Computed values

compound	space group	system	theory	distance from Cs to its farthest first-shell neighbor [Å]	relative change in the (010) interplanar spacing [%]
CdCsClI₂	Pmmm	+1% biaxial strain in the (010) plane	GGA-PBE	4.532	-0.550